Simulation summary

monoclinic Sc3InAlN5 (Cm) by PBEsol => mean In-site bond distance (CN = 6) 2.292 Å
LiCaN (Pnma), +2% biaxial strain in the (001) plane by PBEsol => min. optical phonon freq. at Γ (imag. as negative) 138.9 cm^-1, ⟨ε∞⟩ 5.958, long-wavelength index of refraction (isotropic average) 2.441
gamma′-AlNi3 (Pm-3m) by PBEsol => density 7.732 g/cc, average nearest-neighbor distance 2.489 Å, a 3.520 Å, mean Al-site bond distance (CN = 12) 2.489 Å; vs experiment: density = 7.5 g/cm³, a = 3.572 Å (AuCu3 I type (L1_2))
trigonal AuCo3In4 (P3m1) by MACE-MPA-0 (machine-learned potential) => average volume per atom 18.5 Å3/atom